DFT results

Q: What does HSE06 on r²SCAN geometries give for Rh substituting for Si at the vacancy-type Frank partial dislocation in Si (Fd-3m) (Burgers vector 1/3⟨111⟩, line along ⟨110⟩, fault plane (111), core structure: 5/7 ring, with every atom fourfold, one defect per 15.4 Å of line) (remark: the same calculation in r2SCAN missed its lab check)?
A: The binding energy to the dislocation (positive = attractive) at a Fermi level 0.17 eV above the VBM is 1.39 eV and the binding energy to the dislocation (positive = attractive) at a Fermi level 0.92 eV above the VBM is 1.76 eV.

Task: estimate the HSE06 on r²SCAN geometries result for interstitial O at the Si core of the basal 90° Shockley partial in SiC (P63mc) (4H polytype, Burgers vector 1/3⟨1-100⟩, line along ⟨11-20⟩, glide plane (0001), core structure: glide set, with the single-period reconstruction, one defect per 12.3 Å of line) (remark: the same calculation in r2SCAN missed its lab check in Si; the clean core has a lower form, which was corrected for).
Answer: dislocation binding energy of the defect with charge 0, positive if attractive 3.59 eV